Computed values

At the RPBE level, the (001) surface of La4Bi2O (I4/mmm) shows a non-dissociative N2 adsorption energy with the RPBE functional of -0.27 eV.
At the r2SCAN+rVV10 level, Y8Bi5Sn3Te24 (Cm) shows a magnetic moment of 0.0 μB/atom.
According to r2SCAN meta-GGA, the (100) surface of TiNbGaGe3 (C2) has an E_vac − EF of 4.3 eV.
At the r2SCAN+rVV10 level, GdAg8CuHg14B8Se32 (P-4) shows a theoretical density of 7.19 g/cc, a decomposition energy ΔEd (compound minus competing phases) of 72 meV atom⁻¹ and a cohesive energy of 3.05 eV atom⁻¹.
According to rev-vdW-DF2, BiTcO5 (P-1) has a formation enthalpy of -1.5 eV atom⁻¹.
According to r2SCAN meta-GGA, LuP2O2N3 (Pnma) has a magnetic moment of 0.0 μB/atom.
According to r2SCAN+U, Sr2Ca3V3O13 (P1) has a K0 of 80 GPa.
At the r2SCAN meta-GGA level, Co16Ir3 (P-3m1) shows a shear modulus μ of 112 GPa and an elastic modulus of 290 GPa.
According to r2SCAN meta-GGA, TaNbWOs (F-43m) has a theoretical density of 16.46 g/cc, a decomposition energy ΔEd (compound minus competing phases) of 4 meV atom⁻¹, a cohesive energy of 7.90 eV atom⁻¹ and a N(EF) of 0.25 per eV per atom.
According to r2SCAN+rVV10, MnTa3S6 (P6_3/mcm) has a V/N of 18 Å³/atom.
At the r2SCAN meta-GGA level, FeCo3Ge4 (R3) shows a K0 of 166 GPa.
According to r2SCAN meta-GGA, Y5Th2Ir6 (I4/mmm) has a calculated VBM–CBM gap of 0.0 eV.
According to r2SCAN meta-GGA, Ce3BiGe4O16 (C222) has a formation enthalpy of -2.4 eV atom⁻¹.
At the r2SCAN+rVV10 level, TlW2O6F (C2) shows a V/N of 15 Å³/atom.
At the r2SCAN+rVV10 level, the (10-11) surface of NbBe3 (R-3m) shows a surface energy γ of 3.2 J m-2.
At the r2SCAN meta-GGA level, CdSc4Hf(AsO4)6 (Imm2) shows a shear modulus μ of 72 GPa and an elastic modulus of 187 GPa.
At the r2SCAN+rVV10 level, Ac2Te3 (Pnma) shows a V/N of 37 Å³/atom.
At the r2SCAN meta-GGA level, ordered In0.25Al0.75N (Pmn2_1) shows a V/N of 12 Å³/atom.
According to r2SCAN meta-GGA, Mg13Hg4Al12 (I-43m) has a theoretical density of 4.15 g/cc, a decomposition energy ΔEd (compound minus competing phases) of 114 meV atom⁻¹, a cohesive energy of 2.30 eV atom⁻¹ and a N(EF) of 0.27 per eV per atom.
At the HSE06 hybrid DFT level, Ge2TeI2 (R-3m) shows a calculated VBM–CBM gap of 1.7 eV.
According to r2SCAN+rVV10, ordered RbTe0.5Se1.5 (P2_1/c) has a shear modulus μ of 7 GPa and an elastic modulus of 19 GPa.
According to r2SCAN+rVV10, Hg7Zn8MnSe8S8 (R3m) has a magnetic moment of 0.0 μB/atom.
According to r2SCAN meta-GGA, CoAsP (P21/c) has a theoretical density of 6.47 g/cc, a decomposition energy ΔEd (compound minus competing phases) of -2 meV atom⁻¹ and a cohesive energy of 4.06 eV atom⁻¹.
At the r2SCAN+U level, MoSi2O7 (Cc) shows a formation enthalpy of -2.6 eV atom⁻¹.